| compound | space group | theory | computed energy band gap [eV] |
|---|---|---|---|
| RbK3(SeO3)2 | P-3, No. 147 | hybrid DFT (HSE06) | 5.7 |